First-principles data

We ran GGA-PBEsol on V3Cr3Ga2 [Pmm2] and found that its DOS within ~0.2 eV of EF is 1.044 states/eV per atom.
We ran GW (G0W0 from PBE) on h-BN-type magnesium oxide ((11-20) biaxial strain, ε = -0.8%) and found that its computed band-gap energy is 5.54 eV. In experiments on unstrained MgO (rock-salt, Fm-3m), the band gap is 8.0 eV (approximate value).
When AlGa [No. 166] ((0001) biaxial strain, ε = -2%) is calculated with PBE+D4 (remark: doubtful: the k-mesh, or the interpolation on it, may be too coarse), the strain energy per atom is 2.277 meV/atom and the mean in-plane stress σ∥ (positive = tensile) is 0.604 GPa.
We ran GGA-PBEsol on O₆Pb₂SbSc [No. 123] (P4/mmm ordering, 33% unlike pairs) and found that its theoretical density is 8.459 g/cm³ and its average nearest-neighbor distance ⟨dNN⟩ is 2.137 Å.
When Al₂InN₄Y [No. 10] is calculated with GGA-PBEsol, the theoretical density is 6.015 g/cm³, the average nearest-neighbor distance ⟨dNN⟩ is 2.137 Å, the length of lattice vector a is 5.343 Å, the b-axis length is 3.145 Å, the unit-cell parameter c is 5.443 Å and the β angle of the conventional unit cell is 108.7 °.
When C₂SiV [No. 156] is calculated with GGA-PBE, the ΔEf is -0.03 eV/atom.
When Co₉TaTiW [No. 156] (+2.4% uniaxial deformation along [0001]) is calculated with LDA, the computed band-gap energy is 0.00 eV.
We ran SevenNet-0+D3(BJ) (machine-learned potential) on AsSbSe₂Te [No. 160] and found that its compression modulus is 47 GPa.
We ran LDA on lanthanum oxychloride [No. 129] and found that its length of lattice vector a is 4.034 Å, its unit-cell parameter c is 6.763 Å, its theoretical density is 5.744 g/cm³ and its average nearest-neighbor distance ⟨dNN⟩ is 2.585 Å. Measurements on it find a = 4.12, c = 6.882 Å (298 K, X-ray powder diffraction) and a density of 5.41 g/cm³ (PbFCl type, X-ray density from lattice constants, X-ray diffraction).
When a nanosheet of BrIn₂Sb (with the lattice vectors of In₂SbCl) is calculated with GGA-PBEsol (remark: doubtful), the EA is 3.38 eV.
We ran GLLB-SC on cuprite (cuprous oxide) and found that its computed direct gap Eg,dir is 1.089 eV. When it is measured, the band gap is 2.1 eV (cuprite).
We ran LAK on HfNb2TiO8 [Cmm2] (-1.5% uniaxial strain along [001]) (remark: doubtful: the run may have ended in a false, metastable or unconverged electronic or spin state) and found that its DOS within ~0.4 eV of EF is 0.456 states/eV per atom, its spin polarisation near the Fermi level is 1.00 % and its maximum spin magnetic moment on a single atom is 0.220 μ_B.
We ran GGA-PBE on BiFe₂O₆Sb [No. 8] and found that its theoretical density is 6.199 g/cm³, its average nearest-neighbor distance ⟨dNN⟩ is 1.963 Å, its length of lattice vector a is 5.418 Å, its b-axis length is 5.380 Å, its unit-cell parameter c is 9.937 Å and its β angle of the conventional unit cell is 95.26 °.
We ran HSE06@PBE on a nanosheet of BiGaGeSe₄ (with the lattice vectors of GeBiSbSe₄) and found that its ionization potential is 5.90 eV.
We ran GGA-PBEsol on AlHf [No. 187] (-2% uniaxial deformation along [1-100]) and found that its DOS within ~0.2 eV of EF is 1.037 states/eV per atom, its mean carrier speed at the Fermi energy is 3.877 10⁵ m/s, its strain energy per atom is 0.878 meV/atom and its uniaxial stress σ (positive in tension) is -0.933 GPa.
When Sr2TiMnO6 [Fm-3m] (+2.4% biaxial strain in the (001) plane, other dimensions held) is calculated with MACE-MPA-0 (machine-learned potential), the strain energy per atom is 13.50 meV/atom and the mean in-plane stress σ∥ (positive = tensile) is 7.192 GPa.
We ran GGA-PBE on MgO₅Sn₂ [No. 63] and found that its average electron effective mass is 0.26 m₀.
We ran GGA-PBEsol on BST50 [No. 99] ((110) biaxial strain, ε = +1%) and found that its strain energy per atom is 2.046 meV/atom and its mean in-plane stress σ∥ (positive = tensile) is 2.776 GPa.
We ran CHGNet 0.3.0 (machine-learned potential) on δ-titanium nitride and found that its G_Hill is 73.66 GPa, its Young's modulus (Voigt–Reuss–Hill average) is 201.3 GPa, its C11 is 389.8 GPa, its C12 is 182.9 GPa, its C44 is 58.51 GPa and its Poisson's ratio (Voigt–Reuss–Hill average) is 0.367. Measurements on it find a shear modulus of 173 GPa (Brillouin scattering), a Young's modulus of 350 GPa, a C11 of 625 GPa (cubic), a C12 of 165 GPa (cubic), a C44 of 170 GPa (cubic) and a Poisson's ratio of 0.19 (cubic).
When B₂InN₂P [No. 8] is calculated with mBJ, the average electron effective mass is 0.45 m₀.
We ran PET-OMat-S (machine-learned potential) on a nanosheet of AlAsCuI (biaxial in-plane strain ε = +4.8%) and found that its strain energy per atom is 26.35 meV/atom and its mean normal membrane stress (tension positive) is 2.262 N/m.
When CdCuO2 [P4/mmm] is calculated with LDA, the DOS within ~0.2 eV of EF is 0.197 states/eV per atom and the mean carrier speed at the Fermi energy is 6.049 10⁵ m/s.
When GaAlSbBi [P3m1] (+0.75% biaxial strain in the (0001) plane) is calculated with WC, the strain energy per atom is 1.024 meV/atom and the mean in-plane stress σ∥ (positive = tensile) is 0.789 GPa.
When potassium hexabromotellurate [No. 225] (at p = 2 GPa) is calculated with LDA (remark: without LO-TO splitting), the maximum zone-center phonon frequency (no LO-TO splitting) is 221 cm^-1.